1. MgO (Fm-3m), B on Mg's site next to Ti on Mg's site, charge +2, spin 1/2, about C1 symmetry, nucleus: Mg with 6 O at 2.07 to 2.24 Å, 2.94 Å from the atom with the most spin: HSE06 quadrupole coupling eQVzz/h of ²⁵Mg 5.73 MHz, field-gradient asymmetry η 0.08, net spin on the atom (in its Voronoi cell) 0.002 electrons
2. Si–C bond scission by water in the low-k SiOCH cluster model Si(CH3)(OH)2–CH3 under aqueous conditions, 3 further explicit waters, in pure water, an alternative to the lowest path found, direct path with no adduct: DLPNO-CCSD(T)/CBS//B3LYP-D4 plus ωB97M-V/SMD solvation (remark: this method missed its lab check) Gibbs energy barrier at 25 °C (largest rise from the reactants or any minimum reached first) 230.8 kJ/mol
3. Si-N cleavage reaction in silicon nitride wet etching by aqueous HF2⁻ (model cluster Si(NH2)2(OH)-NHSiH3), 6 further explicit waters, etchant at 1 mol/L, associative path: ωB97M-V/C-PCM//B3LYP-D4 (remark: this method missed its lab check) Gibbs energy of the product complex relative to the separated reactants (25 °C) -49.0 kJ/mol
4. a-In–Ga–Zn–O with cation ratio In:Ga:Zn = 2:1:2, O atom (bonded to 3 In; 3.34 Å from the defect) at an O vacancy (charge +2; the missing O was bonded to 2 In and 1 Ga; nearest metals Ga at 2.0 Å, In at 2.2 Å, In at 2.5 Å, Ga at 3.3 Å and Zn at 3.6 Å): HSE06 on r2SCAN geometries (remark: such values missed their lab check; a learned potential made the glass; includes a lasting rearrangement of the glass) quadrupole coupling C_Q of ¹⁷O 5.44 MHz
5. a-InZnO (In:Zn = 1:3), Zn atom (bonded to 4 O; 3.99 Å from the defect) (the lower in shift of 2 such) at an O vacancy with one H 3.0 Å away (charge -1; as H on metal; the missing O was bonded to 1 In and 3 Zn; the metals nearest to the vacant site are Zn at 1.4 Å, Zn at 1.5 Å, In at 2.1 Å, Zn at 2.5 Å and Zn at 3.2 Å): r2SCAN (remark: not checked against measurements; a learned potential made the glass; it may ionize in a larger cell; metals trap two of the electrons, and in HSE06 such forms are almost never as stable as charge +1; without the cell's charged background, about 0.2 eV higher per unit of positive charge; with the core hole its sign may differ) initial-state Zn 1s binding-energy shift (relative to its element's mean in the defect-free film) -0.01 eV, initial-state Zn 1s binding-energy shift (relative to the same atom without the defect) 0.01 eV
6. cleavage of the Si-N bond in Si(NH2)(OH)2-NH2 (Si3N4 cluster model) by aqueous F⁻ in the presence of NH4⁺, 3 further explicit waters, etchant at 1 mol/L, its parts already together, associative path: LC-ωPBE-D3(BJ)/SMD//B3LYP-D4 (remark: this method missed its lab check; ωB97M-V's Si-N barriers are far below those from measured etch rates) Gibbs energy barrier at 25 °C (largest rise from the reactants or any minimum reached first) 44.6 kJ/mol, log10 of the Eyring rate per bond in s⁻¹ (25 °C, 1 mol/L of preassociated etchant) 5.0
7. a 3-atom In cluster on bare RuAl(110), unreacted with the surface: PBEsol (remark: the same calculation in r2SCAN+rVV10 missed its lab check) energy of the heaped or upright form less the flat-lying form 1.36 eV
8. bare InN(10-10) surface, reaction NH3(g) → NH2* + H* (dissociative adsorption; NH2 goes to the In atom and H to the N atom) at two top atoms that face each other across a trough (bare In and bare N), 1.61 nm² cell: rev-vdW-DF2//r2SCAN+rVV10 (remark: not checked against measurements) adsorption energy before reaction (negative if bound) -1.33 eV, reaction energy (from the separated reactants to the product) -1.49 eV
9. a-InGaO (In:Ga = 1:1), Ga atom (bonded to 4 O; 3.67 Å from the defect) at interstitial H (charge -1; as a hydroxyl; nearest metals Ga at 2.6 Å, In at 2.7 Å, In at 2.9 Å, In at 2.9 Å and Ga at 2.9 Å): r2SCAN (remark: such values missed their lab check; a learned potential made the glass; metals trap two of the electrons, and in HSE06 such forms are almost never as stable as charge +1) quadrupole coupling C_Q of ⁷¹Ga 12.9 MHz, field-gradient asymmetry η 0.88
10. a-In–Ga–Zn–O with cation ratio In:Ga:Zn = 3:2:1, O atom (bonded to 2 In and 1 Ga; 3.00 Å from the defect) at an O vacancy holding one H (charge -1; as H on metal; the missing O was bonded to 2 In and 1 Ga; nearest metals In at 1.9 Å, In at 2.1 Å, Ga at 2.4 Å, Ga at 3.3 Å and Ga at 3.4 Å): LAK on r2SCAN geometries (remark: such values missed their lab check; a learned potential made the glass; it may ionize in a larger cell; metals trap two of the electrons, and in HSE06 such forms are almost never as stable as charge +1) quadrupole coupling C_Q of ¹⁷O 4.88 MHz
11. single Ru atom adsorbed at an A-type, square-microfaceted step of Os(0001): transition-state theory on r2SCAN+rVV10 (remark: this method missed its lab check on barriers; the prefactor is assumed, and may be tenfold off) rate per path of descending the step by exchange (25 °C) 6e-07 s⁻¹, rate per path of descending the step by exchange (100 °C) 0.0036 s⁻¹, rate per path of descending the step by exchange (250 °C) 74 s⁻¹, rate per path of descending the step by exchange (400 °C) 18000 s⁻¹
12. amorphous SiO2 with 4.1 OH per nm², O atom (in C3H7O2V; bonded to C and V; accepting an H bond from O) of the adsorbed product of the step O-H* + O-VO(OiPr)2* → (O)2VO(OiPr)* + iPrOH (earlier: VO(OiPr)3 binds at O-H and loses OiPr as iPrOH), coverage 0.69 per nm²: PBEsol ΔSCF on r2SCAN+rVV10 geometries (remark: its lab check passed, but had no case like this; one small patch, and a learned potential made the glass; the surface is metastable, as it has a lower form; the product may have lower forms) core-level O 1s binding energy (from the vacuum level of the adsorbate-free surface, calibrated to one measured line) 538.07 eV, core-level O 1s binding-energy shift (relative to the substrate's own line) -0.09 eV
13. Si(100)-(2×1):H with one H bonded to each Si of every dimer, band of the bend of SiH bonded to three Si (mixed with the symmetric Si-C stretch of CH3 bonded to Si; 2 modes per cell) at the reacting site after the step Si-H* + SiMe3Cl → Si-SiMe3* + HCl, 1.2 nm² cell: PBEsol (remark: not checked against measurements; the product may have lower forms; rough, from few k-points) infrared intensity (per cell, summed over both in-plane directions) 430 km/mol
14. oxygen vacancy with an added nitrogen atom near the interface of monoclinic HfO2(001) deposited on amorphous SiO2, 1.5 Å into the monoclinic HfO2 from interface 1: HSE06 (remark: one site in one model; a lower state of another sort isn't counted; not checked against measurements) binding energy (positive if bound) relative to a free N atom (charge +2 before and after) 3.16 eV, binding energy (positive if bound) relative to a free N atom (Fermi level at mid-gap of monoclinic HfO2) 5.42 eV
15. Ni2Al3 (P-3m1), antisite mixing between the sublattices, long-range order parameter 0.50, where 1 is ordered and 0 random, atoms at rest, averaged over directions: r2SCAN + Kubo-Greenwood on PBEsol geometries (remark: not checked against measurements; the lattice partly rebuilt itself on relaxing; not fully relaxed) residual resistivity 88.1 μΩ cm
16. InP (F-43m) with 6.25% of the P atoms replaced by Sn (1.2×10²¹ cm⁻³), periodic array of neutral dopants, at the undoped r2SCAN+rVV10 lattice, no spin-orbit coupling: HSE06 on r2SCAN geometries (remark: not checked against measurements; its carriers are neither clearly free nor bound; the valence band edge is ill-defined) computed mean energy of the Sn p level in the gap (above the valence band edge) 0.09 eV, computed bottom of the Sn p level in the gap (above the valence band edge) 0.04 eV, computed top of the Sn p level in the gap (above the valence band edge) 0.18 eV, filling of the Sn p level in the gap 78 %, share on Sn of the Sn p level in the gap 25 %